Computed values

Crystal, Symmetry, Functional, Remark, Total-energy difference E − E_P21/c [meV/atom]
hexagonal AuS, "P6_3/mmc, #194", HSE06+D3(BJ), doubtful: it includes the strain energy of another functional's geometry, 398.3
orthorhombic Cl, "Cmce, #64", PBEsol+D3, doubtful: it includes the strain energy of another functional's geometry, -16.43